With the study of doping limits (r2SCAN, against HSE06's band edges), we obtain for BaHfN₂ (space group P4/nmm) an n-type doping limit below the conduction band minimum of -0.84 eV, a p-type doping limit relative to the valence band maximum of 0.33 eV and a lower of the n-type and p-type doping limits of -0.84 eV.
Calculations on C₃CoN₃Sr₃ (space group P6₃/m) with the study of doping limits (r2SCAN, against HSE06's band edges) yield an n-type doping limit below the conduction band minimum of -0.104 eV and a p-type doping limit relative to the valence band maximum of 0.30 eV.
Calculations on In₂O₅P (space group P-1) with the study of doping limits (r2SCAN, against HSE06's band edges) yield an n-type doping limit below the conduction band minimum of -0.09 eV, a p-type doping limit relative to the valence band maximum of 1.09 eV and a lower of the n-type and p-type doping limits of -0.09 eV.
Calculations on Cd₄HgTe₅ (space group R3m) with the study of doping limits (r2SCAN, against HSE06's band edges) yield an n-type doping limit below the conduction band minimum of -0.30 eV, a p-type doping limit relative to the valence band maximum of -0.19 eV and a larger of the n-type and p-type doping limits of -0.19 eV.
Calculations on KLiO₂Zn (space group C2/m) with the study of doping limits (r2SCAN, against HSE06's band edges) yield an n-type doping limit below the conduction band minimum of 0.692 eV.
Calculations on HgTe₃Zn₂ (space group Cc) with the study of doping limits (r2SCAN+rVV10, against HSE06's band edges) yield an n-type doping limit below the conduction band minimum of 0.32 eV, a p-type doping limit relative to the valence band maximum of -0.45 eV and a lower of the n-type and p-type doping limits of -0.45 eV.
With the study of doping limits (r2SCAN, against HSE06's band edges), we obtain for CdO₅Zn₄ (space group I-4m2) an n-type doping limit below the conduction band minimum of -1.69 eV, a p-type doping limit relative to the valence band maximum of 0.12 eV and a lower of the n-type and p-type doping limits of -1.69 eV.
With the study of doping limits (r2SCAN, against HSE06's band edges), we obtain for Cu₂S₂SeSn (space group Cmc2₁) an n-type doping limit below the conduction band minimum of -0.21 eV and a p-type doping limit relative to the valence band maximum of -0.45 eV.
Calculations on Tl2Cu2GeSe4 (space group Fmm2) with the study of doping limits (r2SCAN+rVV10, against HSE06's band edges) yield an n-type doping limit below the conduction band minimum of 0.21 eV and a p-type doping limit relative to the valence band maximum of 0.21 eV.
With the study of doping limits (r2SCAN+rVV10, against HSE06's band edges), we obtain for CdAl4Sb4S (space group R3m) an n-type doping limit below the conduction band minimum of 0.56 eV and a p-type doping limit relative to the valence band maximum of 0.04 eV.
Calculations on Ga₂PSb (space group I-42d) with the study of doping limits (r2SCAN, against HSE06's band edges) yield an n-type doping limit below the conduction band minimum of 0.08 eV and a p-type doping limit relative to the valence band maximum of -0.76 eV.
Calculations on K4BeAs2 (space group R-3m) with the study of doping limits (r2SCAN, against HSE06's band edges) yield an n-type doping limit below the conduction band minimum of -0.79 eV and a p-type doping limit relative to the valence band maximum of 0.62 eV.